{"formula": "rhombohedral In3Al2PSb4", "sg": "R3m", "xc": "PET-OMat-S (machine-learned potential)", "lowest optical-branch frequency at the BZ center (negative for an imaginary mode) [cm-1]": 25.81}
{"formula": "NbAgCo3Ni", "sg": "R3m", "case": "+0.75% biaxial strain in the (0001) plane", "xc": "CHGNet 0.3.0 (machine-learned potential)", "lowest optical-branch frequency at the BZ center (negative for an imaginary mode) [cm-1]": -71.16}
{"formula": "RbNaCdTe2", "sg": "I-4m2", "xc": "PET-MAD-S 1.6+D3(BJ) (machine-learned potential)", "lowest optical-branch frequency at the BZ center (negative for an imaginary mode) [cm-1]": 51.47}
{"formula": "hexagonal diamond Si", "sg": "P63/mmc", "case": "+2% biaxial strain in the (11-20) plane", "xc": "DFT-LDA", "lowest optical-branch frequency at the BZ center (negative for an imaginary mode) [cm-1]": 102.5}
{"formula": "trigonal caesium hexafluorohafnate", "sg": "P-3m1", "xc": "r²SCAN", "lowest optical-branch frequency at the BZ center (negative for an imaginary mode) [cm-1]": 56.48, "⟨ε∞⟩": 2.234, "polarization-averaged long-wavelength refractive index": 1.494, "optical anisotropy Δn (ne − no)": -0.024}
{"formula": "trigonal CrGa2Se4", "sg": "P-3m1", "case": "using the CrGa2S4 cell parameters", "xc": "r²SCAN+rVV10", "lowest optical-branch frequency at the BZ center (negative for an imaginary mode) [cm-1]": 11.44}
{"formula": "palmierite-type barium orthovanadate", "case": "-1.5% [1-100] uniaxial strain", "xc": "r²SCAN", "lowest optical-branch frequency at the BZ center (negative for an imaginary mode) [cm-1]": 41.42, "⟨ε∞⟩": 3.692, "polarization-averaged long-wavelength refractive index": 1.921}
{"formula": "trigonal SrBi2S6", "sg": "P-31m", "case": "+1% [1-100] uniaxial strain", "xc": "r²SCAN", "lowest optical-branch frequency at the BZ center (negative for an imaginary mode) [cm-1]": 30.63}
{"formula": "tetragonal BaPbO3", "sg": "I4/mcm", "xc": "r²SCAN", "lowest optical-branch frequency at the BZ center (negative for an imaginary mode) [cm-1]": -43.32}
{"formula": "tetragonal Nb5In", "sg": "P4/mmm", "xc": "optB88-vdW", "lowest optical-branch frequency at the BZ center (negative for an imaginary mode) [cm-1]": 82.58}
{"formula": "rhombohedral CdZn4S3Te2", "sg": "R3m", "case": "biaxially strained by +1.5% in the (11-20) plane, cell otherwise fixed", "xc": "Stillinger-Weber (force field)", "lowest optical-branch frequency at the BZ center (negative for an imaginary mode) [cm-1]": 35.77}
{"formula": "Li2Hg2TeSe", "sg": "C2/m", "xc": "GGA-PBEsol", "lowest optical-branch frequency at the BZ center (negative for an imaginary mode) [cm-1]": 11.75}